First-principles data

amorphous In-Ga-Zn-O (In:Ga:Zn = 2:3:1), random atom, defect-free by HSE06 ΔSCF on r2SCAN geometries (remark: not checked against measurements; a learned potential made the glass) -> average In 3d binding energy shift of 16 sites with respect to the In average in the defect-free film -0.09 eV, minimum ΔEB(In 3d) over 16 sites, referenced to the mean for In in the defect-free film -0.65 eV, In 3d core-level binding energy shift relative to the In average in the defect-free film (maximum over 16 sites) 0.30 eV, 1σ spread of the In 3d core-level binding-energy shift over 16 sites 0.25 eV, In 3d core-level shift (CLS) averaged over the 4 sites with 5 O as bonded neighbours and referenced to the mean In binding energy in the defect-free film -0.16 eV, In 3d core-level shift (CLS) averaged over the 12 sites with 6 O as bonded neighbours and referenced to the mean In binding energy in the defect-free film -0.07 eV
the gas-phase dissociative ionization e⁻ + Pd(NH2)(hfac) → Pd(hfac) + NH2⁺ + 2 e⁻, hfac: hexafluoroacetylacetonato by B2GP-PLYP-D3(BJ)//ωB97X-D3(BJ) (remark: not checked against measurements) -> thermodynamic threshold (T = 0 K) 13.17 eV
adsorbed CH2CH2I on Ir(111) with preadsorbed I at 4.8 atoms/nm², 1.03 nm² cell by rev-vdW-DF2 -> net adsorbate charge (Bader partitioning of the electron density) 0.04 e, adsorption-induced work function change -0.04 eV, top harmonic vibrational frequency of the adsorbed species 3050 cm⁻¹
amorphous Ga2O3, Ga atom (with a share of the trapped electrons; neighbours O at 1.90, 1.93 and 1.97 Å; nearest metal Ga at 2.50 Å; 1.87 Å from the defect) at an O vacancy holding one H (charge -1; as H on metal; the missing O was bonded to 3 Ga; nearest metals Ga at 1.7 Å, Ga at 1.9 Å, Ga at 2.1 Å, Ga at 3.1 Å and Ga at 3.3 Å) by r2SCAN (remark: such values missed their lab check; a learned potential made the glass; metals trap two of the electrons; includes a lasting rearrangement of the glass) -> nuclear quadrupole coupling constant C_Q of ⁷¹Ga -27.0 MHz, electric field gradient asymmetry parameter 0.43
amorphous In-Zn-O with In:Zn = 1:5, Zn atom (bonded to 4 O and 1 H; to 4 O without the defect; 2.05 Å from the defect) at interstitial H (charge -1; as H on metal; nearest metals Zn at 1.6 Å, Zn at 1.9 Å, Zn at 2.1 Å, Zn at 3.0 Å and Zn at 3.1 Å) by LAK on r2SCAN geometries (remark: such values missed their lab check; a learned potential made the glass; usually not the lowest form at this charge) -> C_Q (e²qQ/h) of ⁶⁷Zn -13.6 MHz
a-InGaZnO4 cooled at a rate of 3 × 10¹² K/s, Ga atom (bonded to 5 O; 2.60 Å from the defect) at interstitial H (charge +1; as a hydroxyl; nearest metals Ga at 2.3 Å, Ga at 2.6 Å, In at 2.8 Å, Zn at 2.9 Å and In at 3.0 Å) by LAK on r2SCAN geometries (remark: such values missed their lab check; a learned potential made the glass; includes a lasting rearrangement of the glass; the sign means little, as η is near 1) -> nuclear quadrupole coupling constant C_Q of ⁷¹Ga 5.8 MHz
Co20Si80 in the amorphous state, melt-quenched, begun with parallel moments by PBEsol (remark: not fully relaxed; a learned potential made the glass) -> approximate Co contribution to the projected density of states at the Fermi level 61 %, approximate Si contribution to the projected density of states at the Fermi level 39 %
amorphous In-Ga-Zn oxide (In:Ga:Zn = 2:1:3), O atom (bonded to 2 In and 2 Zn; 3.83 Å from the defect) at an O vacancy holding one H (charge -1; as H on metal; the missing O was bonded to 2 In and 2 Zn; nearest metals Zn at 1.5 Å, In at 1.7 Å, Zn at 2.1 Å, In at 2.5 Å and In at 3.5 Å) by r2SCAN (remark: not checked against measurements; a learned potential made the glass; it may ionize in a larger cell; metals trap two of the electrons, and in HSE06 such forms are almost never as stable as charge +1; without the cell's charged background, about 0.2 eV higher per unit of positive charge; with the core hole its sign may differ) -> initial-state O 1s core-level binding energy shift relative to the O average in the defect-free film 0.57 eV, initial-state ΔBE(O 1s) vs. the same atom without the defect -0.26 eV
Si, nearest-neighbor Zn_Si–Al_Si pair, in its lowest form at each charge by HSE06 -> relaxation volume for q = -1, EF at the VBM 8.5 Å3, relaxation volume in charge state -1 with the Fermi level at the conduction band minimum 11.4 Å3, slope of defect formation energy vs. (001) biaxial tensile strain, charge state -1, Fermi level at VBM -66 meV/%, strain sensitivity of the defect formation energy under [110] uniaxial tensile stress, signed minimum over orientations (q = -1, Fermi level at VBM) -81 meV/%, maximum strain derivative of the defect formation energy over orientations, uniaxial tension along [110], charge state -1, Fermi level at the VBM 19 meV/%
single Nb adatom on clean InP(110) by r2SCAN+rVV10 (remark: the adatom is only metastable, as it can enter the surface; the adatom is metastable, as it's lower once it enters or rearranges the surface; it lies within the top layers, so is no ordinary adatom) -> nearest-neighbor P distance at the lowest-energy site 2.43 angstrom, height h at the preferred adsorption site, above the top atom of the clean surface -0.21 angstrom, Bader charge at the most stable site 1.03 e, absolute Hirshfeld spin moment of the adatom at its most stable site 0.70 μB
diffusion of H along the coincidence interface between Ir(111) and N-terminated TiN(111), matched at 16:13 surface cells, rotated by 13.9°, TiN strained by 0.8% and 0.8% by PBEsol (remark: the same calculation in r2SCAN missed its lab check; an idealized interface) -> segregation energy from the energetically most favorable site in bulk iridium (negative if exothermic) -1.09 eV
a free-standing (010) film of 6 cation layers cut from monoclinic (P21/c) Hf0.5Zr0.5O2, Hf and Zr in alternate planes, at +3% biaxial strain, bare by HSE06 on r2SCAN+rVV10 geometries (remark: not checked against measurements; the k-mesh can miss a band edge) -> ionization energy averaged over both surfaces 8.68 eV, electron affinity averaged over both surfaces 3.69 eV
magnesium- and silicon-codoped wurtzite GaN, with 8.33% and 8.33% of cation sites occupied, respectively, (0001) film at 0% biaxial strain, one quasi-random Ga40Mg4Si4N48 cell, uniform polarization reversal through the layered hexagonal structure by HSE06 on r2SCAN+rVV10 geometries (remark: not checked against measurements) -> barrier height for polarization switching 547.6 meV per formula unit
the gas-phase protolysis MoOCl3 + (CH3)3CNH2 → MoO((CH3)3CNH)Cl2 + HCl by ωB97M-V//ωB97X-D3(BJ) (remark: this method missed its lab check on transition metals' reaction enthalpies) -> enthalpy change of the reaction at 298 K 0.5 kJ mol⁻¹, Gibbs free energy of reaction at 100 °C and 1 bar 14.6 kJ mol⁻¹, Gibbs free energy of reaction at 200 °C and 1 bar 18.6 kJ mol⁻¹, Gibbs free energy of reaction at 300 °C and 1 bar 22.5 kJ mol⁻¹, Gibbs free energy of reaction at 400 °C and 1 bar 26.3 kJ mol⁻¹
aqueous Si-O scission with HF as the etching species (Si(OH)2F-OSi(OH)3 cluster for SiO2), no further explicit waters, etchant at 1 mol/L, an alternative to the lowest path found, associative path by r2SCAN-D4/SMD//B3LYP-D4 (remark: this method missed its lab check) -> maximum Gibbs energy rise from the reactants or any minimum to a later transition state at 25 °C 96.8 kJ mol⁻¹
Mo(110)/wz-Al0.67Sc0.33N(0001)/Mo(110) heterostructure under short-circuit conditions, 8 cation planes thick, ordered alloy with zigzag chains of the rarer cation, bcc Mo strained to fit the film, abrupt single-domain model, with 1/3 N added for each outermost cation at its top interface, polarized toward the top interface by LDA on r2SCAN+rVV10 geometries (remark: not checked against measurements; includes any change in the interface's reconstruction) -> uncorrected E_form relative to the stoichiometric interface, with the nitrogen chemical potential set by N2 at 0 K -2.36 eV per N added
interstitial Mo atom in amorphous hydrogenated silicon carbonitride, a-SiCN:H, containing 21 at.% H, charge 0, mean over cells by PBEsol on r2SCAN geometries (remark: not checked against measurements; the glass is a bond-switching model; the guest binds to a flaw of the glass in some cells; a lower path may be missing; the glass settles at the lowest site, which raises the barrier) -> barrier to diffuse 10 Å from its lowest-energy site 5.31 eV
single Li adatom on free-standing pristine monolayer 1H-WSe2 under 2% biaxial tensile strain, at the transition state for passing through by r2SCAN+rVV10 -> deformation energy, E_def, of the 2D sheet 2.11 eV
reaction CuCl* → Cu* + Cl* on Al-terminated θ-CuAl2(001) precovered with 19.2 H per nm², 1.46 nm² cell by rev-vdW-DF2 (remark: this method missed its lab check on clean surfaces' barriers; the barrier may be too high, as the path starts above the reactants' lowest state; the saddle has no imaginary mode on a rigid slab; the surface itself rearranges; the layer rearranges into a higher form than its reference, and a lower one may exist; the saddle is mainly another motion than the bond's breaking) -> forward activation barrier from the adsorbed reactant 0.68 eV, saddle-point energy with respect to the gaseous reactant -2.98 eV
diamond(100)-(2×1):H (one H on each dimer atom) with 4.0 HF/nm² adsorbed, reaction HF(g) → HF(surface, split or whole), 1.01 nm² cell by r2SCAN+rVV10 (remark: this method missed its lab check on metals; a rebuilt layer, which a real surface needn't reach) -> mean reaction energy between zero coverage and this coverage -0.10 eV, incremental reaction energy, averaged from 3.0 per nm² up to this coverage -0.48 eV
subsurface interstitial O under the ferromagnetic Co(0001) surface, the most weakly bound atom of an adsorbed layer of 4.2 O atoms/nm² (2 per cell), with the others left on the surface, most stable site 2.15 to 4.3 Å deep by RPBE on rescaled rev-vdW-DF2 geometries (remark: the same calculation in rev-vdW-DF2 missed its lab check on pure metals) -> energy difference ΔE with respect to O at the surface adsorption site 2.54 eV
PtAl in P213, free-standing 4.88 nm thick (100) film, 40 atomic layers, both faces Al/Pt-terminated and cut 0.92 Å above the next Al/Pt layer, 300 K, current along the more conductive in-plane <100> axis by r2SCAN (remark: not checked against measurements) -> ballistic Landauer conductance per unit width at μ − EF = -0.2 eV 18.9 G₀/nm, ballistic Landauer conductance per unit width at μ − EF = -0.1 eV 13.6 G₀/nm, ballistic Landauer conductance per unit width at μ − EF = +0.1 eV 10.2 G₀/nm, ballistic Landauer conductance per unit width at μ − EF = +0.2 eV 11.0 G₀/nm
θ-Al2O3 in C2/m, vacancy of Al next to interstitial H, charge 0, spin 1, on the Al site with 4 O at a mean 1.77 Å, about C1 symmetry, nucleus: O with 3 Al at 1.80 to 1.94 Å, 3.05 Å from the atom with the most spin by HSE06 -> isotropic ¹⁷O HFCC -25.3 MHz, axial component of the ¹⁷O hyperfine tensor, (A∥ − A_iso)/2 -41.4 MHz, ¹⁷O quadrupole coupling constant -7.12 MHz, asymmetry parameter η 0.40, atomic spin population (Voronoi partitioning) 0.506 electrons, site-projected net spin of s character (PAW sphere) 0.010 electrons
ordered In0.25Al0.75As in P-43m, No. 215, Sn_As, an ordered alloy by HSE06 (remark: not checked against measurements) -> highest stable charge q 1 e, minimum stable charge q_min -1 e